{"formula": "amorphous Si4O5N2", "case": "one HF molecule, at one cell's lowest site, centred 2.57 Å from the nearest atom of the undisturbed glass, closest contact H to O 1.63 Å", "xc": "r2SCAN+rVV10", "remark": "not checked against measurements; a learned potential made the glass; for the intact gas, which may also react with the glass", "energy of solution from the gas phase (negative if energetically favourable) [eV]": -0.59, "zero-point energy (ZPE) contribution to the energy of solution [eV]": 0.08}